* Na4OI2 (I4/mmm), (100) surface, 6.9 Å film: HISS E_vac − E_CBM 2.00 eV